| formula | space group | system | functional | remark | surface energy [J/m2] | measured |
|---|---|---|---|---|---|---|
| WMoO₅ | Amm2 | (010) face, 5.6 Å slab | PET-OMat-S (machine-learned potential) | - | 0.77 | - |
| titanium(IV) oxide | Pnma | (001) face, 4.5 Å slab | SCAN | doubtful: it includes the strain energy of another functional's geometry | 0.86 | TiO2 (rutile, P42/mnm): mean surface energy = 2.2 J/m² (calorimetry) |
| RbLuOS | R3m | (11-20) surface, 3.7 Å film | MACE-MPA-0 (machine-learned potential) | - | 0.34 | - |
| ilmenite-type LiNbO3 | R-3 | (0001) surface, 18.9 Å film | optB88-vdW | doubtful: it includes the strain energy of another functional's geometry | 0.55 | - |
| FeB-type hafnium monosilicide | - | (100) face, 10.4 Å slab | PET-MAD-S 1.6 (machine-learned potential) | - | 2.74 | - |
| Pd₄Se | P4̄2₁c | (001) face, 5.6 Å slab | PBEsol | - | 1.28 | - |
| NaTl-type LiZn | - | (111) face, 7.1 Å slab | PBE+D3(BJ) | doubtful: it includes the strain energy of another functional's geometry | 1.10 | - |
| MgIn₂HfO₆ | P3̄m1 | (112̄0) face, 7.0 Å slab | PET-OMAD-S (machine-learned potential) | - | 0.86 | - |